First-principles data

Mn4ZnGeN2 (P-6m2) by DFT-r2SCAN => electrons per atom (filled shells, Mn 3d) 5.5, band centre from the Fermi level (filled shells, Mn 3d) -3.39 eV, electrons per atom (filled shells, Zn 3d) 10, band centre from the Fermi level (filled shells, Zn 3d) -7.46 eV, electrons per atom (filled shells, Ge 4s) 1.6, band centre from the Fermi level (filled shells, Ge 4s) -9.12 eV